First-principles data

V_O near the a-Y₂O₃/a-SiO₂ interface, 5.3 Å from interface 1 in a-Y₂O₃, coordinated by 3 Y by TASK (remark: one site in one model; the same calculation in HSE06 missed its lab check) -> (+1/0) charge transition level above the a-Y₂O₃ VBM 3.94 eV